SnIrTeSe6 [C2/m]
functional: r²SCAN+rVV10
ρ_calc: 6.80 g/cm³
energy relative to the most stable decomposition products: 16 meV/atom
cohesive energy per atom: 3.59 eV per atom
DOS at the Fermi level: 0.25 per eV per atom

TiMn3RuP4 [P21/m]
functional: r²SCAN+rVV10
ρ_calc: 5.56 g/cm³
cohesive energy per atom: 4.72 eV per atom
DOS at the Fermi level: 0.423 per eV per atom

Mn2Ti5N8 [I4/mmm]
functional: DFT (r2SCAN)
ρ_calc: 5.21 g/cm³
energy relative to the most stable decomposition products: 55 meV/atom
cohesive energy per atom: 5.97 eV per atom
DOS at the Fermi level: 0.24 per eV per atom

AuSbO2 [C2/c]
functional: r²SCAN+rVV10
ρ_calc: 8.10 g/cm³
energy relative to the most stable decomposition products: 343 meV/atom
cohesive energy per atom: 3.91 eV per atom